Simulation summary

* RbCaTmBr₆ [#163]: r2SCAN+rVV10 shifted to the HSE06 gap (remark: 4f levels left out) onset of direct absorption at 1 per μm 6.08 eV, calculated onset above band gap 0.03 eV, onset of direct absorption at 10 per μm 6.18 eV, direct absorption at 589 nm 0.00 per μm, efficiency of an ideal solar cell 0.5 μm thick by direct absorption 0.0 %
* Sr₃YbRhO₆ [#167]: r2SCAN shifted to the HSE06 gap onset of direct absorption at 1 per μm 3.64 eV, calculated onset above band gap 0.01 eV, onset of direct absorption at 10 per μm 3.82 eV, direct absorption at 589 nm 0.00 per μm, efficiency of an ideal solar cell 0.5 μm thick by direct absorption 0.7 %
* C₁₁H₁₅NO₂ [#4]: r2SCAN+rVV10 shifted to the HSE06 gap onset of direct absorption at 1 per μm 4.21 eV, calculated onset above band gap 0.00 eV, onset of direct absorption at 10 per μm 4.44 eV, direct absorption at 589 nm 0.00 per μm, efficiency of an ideal solar cell 0.5 μm thick by direct absorption 0.0 %
* monoclinic H₆TeO₆: r2SCAN+rVV10 shifted to the HSE06 gap onset of direct absorption at 1 per μm 6.06 eV, calculated onset above band gap 0.55 eV, onset of direct absorption at 10 per μm 6.57 eV, direct absorption at 589 nm 0.00 per μm, efficiency of an ideal solar cell 0.5 μm thick by direct absorption 0.0 %
* C14H16F2N2O3 [P-1]: r2SCAN+rVV10 shifted to the HSE06 gap onset of direct absorption at 1 per μm 4.50 eV, calculated onset above band gap 0.05 eV, onset of direct absorption at 10 per μm 4.55 eV, direct absorption at 589 nm 0.00 per μm, efficiency of an ideal solar cell 0.5 μm thick by direct absorption 0.0 %
* K₂Mg₂Ge₂O₇ [#162]: r2SCAN shifted to the HSE06 gap onset of direct absorption at 1 per μm 5.48 eV, calculated onset above band gap 0.03 eV, onset of direct absorption at 10 per μm 6.27 eV, direct absorption at 589 nm 0.00 per μm, efficiency of an ideal solar cell 0.5 μm thick by direct absorption 0.0 %
* Cs₄AuI₃ [#65]: r2SCAN+rVV10 shifted to the HSE06 gap onset of direct absorption at 1 per μm 4.04 eV, calculated onset above band gap 0.05 eV, onset of direct absorption at 10 per μm 4.06 eV, direct absorption at 589 nm 0.00 per μm, efficiency of an ideal solar cell 0.5 μm thick by direct absorption 0.0 %
* LiGa(SeO₃)₂ [#122]: r2SCAN shifted to the HSE06 gap onset of direct absorption at 1 per μm 6.14 eV, calculated onset above band gap 0.02 eV, onset of direct absorption at 10 per μm 6.22 eV, direct absorption at 589 nm 0.00 per μm, efficiency of an ideal solar cell 0.5 μm thick by direct absorption 0.0 %
* (C₆H₈N₂)(C₆Br₂F₄) [#2]: r2SCAN+rVV10 shifted to the HSE06 gap onset of direct absorption at 1 per μm 4.45 eV, calculated onset above band gap 0.25 eV, onset of direct absorption at 10 per μm 5.12 eV, direct absorption at 589 nm 0.00 per μm, efficiency of an ideal solar cell 0.5 μm thick by direct absorption 0.0 %
* PdZrF₆ [#163]: r2SCAN shifted to the HSE06 gap onset of direct absorption at 1 per μm 4.36 eV, calculated onset above band gap 0.01 eV, onset of direct absorption at 10 per μm 4.45 eV, direct absorption at 589 nm 0.00 per μm, efficiency of an ideal solar cell 0.5 μm thick by direct absorption 0.0 %
* PbMn₃Br₈ [#166]: r2SCAN+U+rVV10 shifted to the HSE06 gap onset of direct absorption at 1 per μm 4.46 eV, calculated onset above band gap 0.41 eV, onset of direct absorption at 10 per μm 4.85 eV, direct absorption at 589 nm 0.00 per μm, efficiency of an ideal solar cell 0.5 μm thick by direct absorption 0.0 %
* K₆AtCl₅ [#12]: r2SCAN+rVV10 shifted to the HSE06 gap onset of direct absorption at 1 per μm 5.24 eV, calculated onset above band gap 0.09 eV, onset of direct absorption at 10 per μm 6.47 eV, direct absorption at 589 nm 0.00 per μm, efficiency of an ideal solar cell 0.5 μm thick by direct absorption 0.0 %
* Sr₇Hf(BO₃)₆ [#148]: r2SCAN shifted to the HSE06 gap onset of direct absorption at 1 per μm 6.58 eV, calculated onset above band gap 0.45 eV, onset of direct absorption at 10 per μm 6.76 eV, direct absorption at 589 nm 0.00 per μm, efficiency of an ideal solar cell 0.5 μm thick by direct absorption 0.0 %
* Rb3La2DySe6 [C2/m]: r2SCAN+rVV10 shifted to the HSE06 gap (remark: 4f levels left out) onset of direct absorption at 1 per μm 3.34 eV, calculated onset above band gap 0.44 eV, onset of direct absorption at 10 per μm 3.47 eV, direct absorption at 589 nm 0.00 per μm, efficiency of an ideal solar cell 0.5 μm thick by direct absorption 1.8 %
* CsSc(CO₃)₂ [#15]: r2SCAN shifted to the HSE06 gap onset of direct absorption at 1 per μm 6.00 eV, calculated onset above band gap 0.53 eV, onset of direct absorption at 10 per μm 6.61 eV, direct absorption at 589 nm 0.00 per μm, efficiency of an ideal solar cell 0.5 μm thick by direct absorption 0.0 %
* Bi₂(SeO₃)₂(SeO₄) [#15]: r2SCAN shifted to the HSE06 gap onset of direct absorption at 1 per μm 5.12 eV, calculated onset above band gap 0.13 eV, onset of direct absorption at 10 per μm 5.48 eV, direct absorption at 589 nm 0.00 per μm, efficiency of an ideal solar cell 0.5 μm thick by direct absorption 0.0 %
* LuAgP₂S₆ [#163]: r2SCAN+rVV10 shifted to the HSE06 gap onset of direct absorption at 1 per μm 3.37 eV, calculated onset above band gap 0.08 eV, onset of direct absorption at 10 per μm 3.87 eV, direct absorption at 589 nm 0.00 per μm, efficiency of an ideal solar cell 0.5 μm thick by direct absorption 1.8 %
* Na2PbPa2O7 [Imm2]: r2SCAN shifted to the HSE06 gap onset of direct absorption at 1 per μm 5.12 eV, calculated onset above band gap 0.23 eV, onset of direct absorption at 10 per μm 5.47 eV, direct absorption at 589 nm 0.00 per μm, efficiency of an ideal solar cell 0.5 μm thick by direct absorption 0.0 %
* C₁₅H₁₀BrNO₂ [#9]: r2SCAN+rVV10 shifted to the HSE06 gap onset of direct absorption at 1 per μm 3.84 eV, calculated onset above band gap 0.03 eV, onset of direct absorption at 10 per μm 3.89 eV, direct absorption at 589 nm 0.00 per μm, efficiency of an ideal solar cell 0.5 μm thick by direct absorption 0.2 %
* Ba2Fe6O11 [Pnnm]: r2SCAN+U shifted to the HSE06 gap onset of direct absorption at 1 per μm 3.48 eV, calculated onset above band gap 0.29 eV, onset of direct absorption at 10 per μm 4.07 eV, direct absorption at 589 nm 0.00 per μm, efficiency of an ideal solar cell 0.5 μm thick by direct absorption 1.9 %
* Rb2CaMnBr6 [R-3]: r2SCAN+U+rVV10 shifted to the HSE06 gap onset of direct absorption at 1 per μm 5.28 eV, calculated onset above band gap 0.06 eV, onset of direct absorption at 10 per μm 5.74 eV, direct absorption at 589 nm 0.00 per μm, efficiency of an ideal solar cell 0.5 μm thick by direct absorption 0.0 %
* BaSr₃Ti₄O₁₂ [#107]: r2SCAN shifted to the HSE06 gap onset of direct absorption at 1 per μm 3.81 eV, calculated onset above band gap 0.47 eV, onset of direct absorption at 10 per μm 4.16 eV, direct absorption at 589 nm 0.00 per μm, efficiency of an ideal solar cell 0.5 μm thick by direct absorption 0.2 %
* SrNi2TeO6 [R3]: r2SCAN+U shifted to the HSE06 gap onset of direct absorption at 1 per μm 4.17 eV, calculated onset above band gap 0.83 eV, onset of direct absorption at 10 per μm 4.63 eV, direct absorption at 589 nm 0.00 per μm, efficiency of an ideal solar cell 0.5 μm thick by direct absorption 0.3 %
* As₂O₃ (arsenic(III) oxide) [#4]: r2SCAN+rVV10 shifted to the HSE06 gap onset of direct absorption at 1 per μm 4.75 eV, calculated onset above band gap 0.15 eV, onset of direct absorption at 10 per μm 5.16 eV, direct absorption at 589 nm 0.00 per μm, efficiency of an ideal solar cell 0.5 μm thick by direct absorption 0.0 %
* NaSr3Be3(BO3)3F4 [R3m]: r2SCAN shifted to the HSE06 gap onset of direct absorption at 1 per μm 7.81 eV, calculated onset above band gap 1.04 eV, onset of direct absorption at 10 per μm 8.68 eV, direct absorption at 589 nm 0.00 per μm, efficiency of an ideal solar cell 0.5 μm thick by direct absorption 0.0 %
* KPr(SO4)2 [P-1]: r2SCAN shifted to the HSE06 gap (remark: 4f levels left out) onset of direct absorption at 1 per μm 7.56 eV, calculated onset above band gap 0.09 eV, onset of direct absorption at 10 per μm 7.80 eV, direct absorption at 589 nm 0.00 per μm, efficiency of an ideal solar cell 0.5 μm thick by direct absorption 0.0 %
* Ba₂ZnO₂F₂ [#139]: r2SCAN shifted to the HSE06 gap onset of direct absorption at 1 per μm 4.95 eV, calculated onset above band gap 1.97 eV, onset of direct absorption at 10 per μm 6.36 eV, direct absorption at 589 nm 0.00 per μm, efficiency of an ideal solar cell 0.5 μm thick by direct absorption 0.0 %
* VP2O6 [C2/c]: r2SCAN+U shifted to the HSE06 gap onset of direct absorption at 1 per μm 4.71 eV, calculated onset above band gap 0.55 eV, onset of direct absorption at 10 per μm 5.67 eV, direct absorption at 589 nm 0.00 per μm, efficiency of an ideal solar cell 0.5 μm thick by direct absorption 0.0 %
* CsKNpO₄ [#107]: r2SCAN shifted to the HSE06 gap onset of direct absorption at 1 per μm 4.32 eV, calculated onset above band gap 0.86 eV, onset of direct absorption at 10 per μm 4.39 eV, direct absorption at 589 nm 0.00 per μm, efficiency of an ideal solar cell 0.5 μm thick by direct absorption 0.0 %
* Ga2PaCl8 [C2/m]: r2SCAN+rVV10 shifted to the HSE06 gap onset of direct absorption at 1 per μm 3.68 eV, calculated onset above band gap 0.61 eV, onset of direct absorption at 10 per μm 5.26 eV, direct absorption at 589 nm 0.00 per μm, efficiency of an ideal solar cell 0.5 μm thick by direct absorption 0.8 %
* NaCr₃O₈ [#12]: r2SCAN+U shifted to the HSE06 gap onset of direct absorption at 1 per μm 3.24 eV, calculated onset above band gap 0.09 eV, onset of direct absorption at 10 per μm 3.36 eV, direct absorption at 589 nm 0.00 per μm, efficiency of an ideal solar cell 0.5 μm thick by direct absorption 2.5 %
* LaTaO3(TeO3) [P-1]: r2SCAN shifted to the HSE06 gap onset of direct absorption at 1 per μm 4.97 eV, calculated onset above band gap 0.06 eV, onset of direct absorption at 10 per μm 5.37 eV, direct absorption at 589 nm 0.00 per μm, efficiency of an ideal solar cell 0.5 μm thick by direct absorption 0.0 %